Computed values

According to rev-vdW-DF2, H2O adsorbed on Ir(111) precovered with 9.7 O per nm² (1.03 nm² cell) (remark: the layer rearranges into a higher form than its reference, and a lower one may exist; the search may have missed a lower arrangement of the layer) has a nearest surface Ir distance from adsorbate O of 2.27 Å and an intramolecular O–H bond length of the adsorbed species of 0.98 Å.